Simulation summary

| Crystal | Symmetry | System | Functional | Calculated band gap [eV] | experimental value |
|---|---|---|---|---|---|
| KNbTeO6 | P-31c | - | DFT-r2SCAN | 2.73 | - |
| CdCrO4 | I41/a | - | DFT-HSE06 | 2.66 | - |
| α-GeTe | R3m | - | DFT-HSE06 | 0.72 | optical gap 0.8 eV (crystalline, approximate absorption edge, probably Burstein-shifted above the true gap) |
| Zn4O3S | I-42m, No. 121 | - | DFT-HSE06 | 2.37 | - |
| LaC2IO6 | C2/c | - | r²SCAN+rVV10 | 3.40 | - |
| TiGeTe6 | C2/m, No. 12 | - | HSE06 with spin-orbit coupling | 0.48 | - |
| Cd2GeS4 | I-42m, No. 121 | - | DD-RSH-CAM with spin-orbit coupling | 3.72 | - |
| Hf2TcRh | Fm-3m, No. 225 | - | DFT-r2SCAN | 0.00 | - |
| ZrTi(SO4)4 | P-3 | no spin | r²SCANh | 3.27 | - |
| Rb3BAs2 | C2/c | - | DFT-HSE06 | 2.02 | - |
| Mn2Pd7Sn3 | P-3m1 | - | DFT-r2SCAN | 0.00 | - |
| BaYCuS3 | Cmcm | - | DFT-HSE06 | 2.11 | - |
| Cu2HgSnTe3S | Cm, No. 8 | - | DFT-HSE06 | 0.37 | - |
| Mg2CdTe3 | Cc | - | DFT-HSE06 | 2.70 | - |
| Hg4MnTe4Se | I-4, No. 82 | - | r²SCAN+rVV10 | 0.18 | - |
| Cs2RbYF6 | Fm-3m | - | DD-r²SCANH with spin-orbit coupling | 11.79 | - |
| orthorhombic Sc2Mo3O12 | - | - | an optimally tuned hybrid with spin-orbit coupling | 6.34 | - |
| In2Se5 | C2 | - | DFT-HSE06 | 1.94 | - |
| MgAlO(PO4) | P2_1/c, No. 14 | - | DFT-HSE06 | 7.03 | - |
| Cd4TeS3 | P-43m, No. 215 | - | HSE06+D3 | 1.69 | - |
| Ba2P2Se6 | P2_1/c, No. 14 | - | DFT-HSE06 | 3.17 | - |
| RbHf2Se6 | Immm, No. 71 | - | DFT-r2SCAN | 0.00 | - |
| ZrGeO4 | F-43m, No. 216 | - | DFT-HSE06 | 6.32 | - |
| beta-TaON | - | start: HSE06 | GW (G0W0 from HSE06) | 3.35 | band gap 2.5 eV (approximate value) |